DFT results

reaction MoO2(acac)2* + O* → MoO2(CH3C(O)CC(CH3)O)(acac)* + OH* on Mo(110) precovered with 4.6 O per nm², 1.75 nm² cell, acac: acetylacetonate by optB88-vdW//rev-vdW-DF2 (remark: the same calculation in rev-vdW-DF2 missed its lab check on clean surfaces' barriers; the clean surface's cell may differ in width) → ETS(covered) − ETS(clean), both relative to the gas phase 0.83 eV
elementary step HCHO* → HCO* + H* on the Ir(111) surface precovered by 2.5 Me-amd nm⁻², 1.61 nm² cell, Me-amd: N,N'-dimethylacetamidinate by r2SCAN+rVV10//rev-vdW-DF2 (remark: the same calculation in rev-vdW-DF2 missed its lab check on clean surfaces' barriers; the clean surface's value is doubtful; the clean surface's cell may differ in width) → ETS(covered) − ETS(clean), both relative to the gas phase -0.10 eV
the reaction H2* → 2 H* on Al/Ni-terminated NiAl(110) precovered with 8.5 CH3 per nm², 0.94 nm² cell by RPBE//rev-vdW-DF2 (remark: DFT didn't follow the whole path; it binds differently on the clean surface) → ETS(covered) − ETS(clean), both relative to the gas phase 0.80 eV
dissociation of adsorbed CoH(PF₃)₄ into adsorbed CoH(PF₃)₃ and PF₃ on the Co/Si-terminated CoSi(100) surface bearing 2.6 N(CH₃)₂ per nm², surface cell area 1.56 nm² by RPBE//rev-vdW-DF2 (remark: only an estimate, as no saddle converged; the clean surface's value is doubtful) → ETS(covered) − ETS(clean), both relative to the gas phase 1.44 eV
dissociation of adsorbed AlH(CH₃)₂ into adsorbed AlH(CH₃) and CH₃ on the Al/Rh-terminated RhAl(110) surface bearing 3.0 CH₂CHCH₂ per nm², surface cell area 1.01 nm² by rev-vdW-DF2 (remark: this method missed its lab check on clean surfaces' barriers; the saddle has no imaginary mode on a rigid slab; the clean surface's value is doubtful) → ETS(covered) − ETS(clean), both relative to the gas phase 0.77 eV
reaction Ru(CH2CHCHCH2)(PhEt)* → Ru(cyclo[C(CH2CH2)CHCHCHCHCH])(CH2CHCHCH2)* + H* on Ru(10-15) precovered with 11.8 H per nm², 1.69 nm² cell, PhEt: ethylbenzene by rev-vdW-DF2 (remark: this method missed its lab check on clean surfaces' barriers; it binds differently on the clean surface) → ETS(covered) − ETS(clean), both relative to the gas phase 1.89 eV
reaction SiH3Cl* → SiH2Cl* + H* on Si-terminated PtSi(011) (axes b < a < c) precovered with 4.4 PF3 per nm², surface cell area 1.58 nm² by RPBE//rev-vdW-DF2 (remark: the layer has a lower arrangement that the search missed; counts from the reactant's rearranged layer; the search may have missed a lower arrangement of the layer; the clean surface was searched harder than the layer) → ETS(covered) − ETS(clean), both relative to the gas phase -0.01 eV
the reaction Ni(CO)4* → Ni(CO)3* + CO* on Si-terminated NiSi2(111) precovered with 5.2 CH3 per nm², 1.15 nm² cell by r2SCAN+rVV10//rev-vdW-DF2 (remark: the same calculation in rev-vdW-DF2 missed its lab check on clean surfaces' barriers; it binds differently on the clean surface) → ETS(covered) − ETS(clean), both relative to the gas phase -0.05 eV
the reaction Cu(dmap)2* → Cu(dmap)* + dmap* on Al-terminated θ-CuAl2(001) precovered with 16.4 H per nm², 1.83 nm² cell, dmap: 1-dimethylamino-2-propoxide by r2SCAN+rVV10//rev-vdW-DF2 (remark: the same calculation in rev-vdW-DF2 missed its lab check on clean surfaces' barriers; the surface itself rearranges; the layer rearranges into a higher form than its reference, and a lower one may exist; may include a further rebuilding of the surface; the clean surface's value is doubtful; it binds differently on the clean surface) → ETS(covered) − ETS(clean), both relative to the gas phase 1.01 eV
reaction Ti(N(CH3)2)2Cl2* → Ti(N(CH3)2)2Cl* + Cl* on Si-terminated C54-TiSi2(111) precovered with 3.7 N(CH3)2 per nm², surface cell area 1.36 nm² by RPBE//rev-vdW-DF2 (remark: the saddle has no imaginary mode on a rigid slab; the surface itself rearranges; the layer rearranges into a higher form than its reference, and a lower one may exist; it binds differently on the clean surface) → ETS(covered) − ETS(clean), both relative to the gas phase 3.13 eV
AlCl₃(ads) → AlCl₂(ads) + Cl(ads) on Al-terminated RuAl(100), PF₃-precovered at 1.9 nm⁻², surface cell area 1.07 nm² by RPBE//rev-vdW-DF2 (remark: the clean surface's value is doubtful) → ETS(covered) − ETS(clean), both relative to the gas phase 0.20 eV
reaction Rh(cod)(Cp)* + O* → Rh(cyclo[CCHCHCHCH])(cod)* + OH* on Rh(211) precovered with 7.9 O per nm², 1.78 nm² cell, cod: 1,5-cyclooctadiene by RPBE//rev-vdW-DF2 (remark: the layer rearranges into a higher form than its reference, and a lower one may exist; the clean surface's cell may differ in width) → ETS(covered) − ETS(clean), both relative to the gas phase 2.81 eV